Simulation summary

Within a mean-field microkinetic model on rev-vdW-DF2 (worse than guessing on published processes), thermal ALD of Ir on Ir(111) from Ir(CH2CHCH2)3, then (CH3)3CNH2 (doses: 10 Pa for 2 s then 100 Pa for 10 s, with 5 s purges) (remark: this model missed its lab check; the precursor already loosens a ligand as it lands; the model has no sink for the precursor's carbon, so any that stays limits growth; no growth of Ir, with solid C favoured; that may be false, as this functional puts deposition too far uphill; not yet steady; a gap in growth may be false, as a full layer can jam in the model) is found to have a net Ir loading per cycle at T = 300 °C of 0.015 atoms/nm².